{"formula": "ZnMn2Te4", "sg": "I41/amd", "case": "Ga substituting for Zn, 1 in 4", "xc": "HSE06", "density of electronic states g(E) within roughly 0.4 eV on either side of the Fermi level [states/eV per atom]": 0.296, "electron spin polarization in an energy window around E_F [%]": 92.56, "total magnetic moment per cell [Bohr magnetons]": 33, "largest on-site spin moment [Bohr magnetons]": 4.469}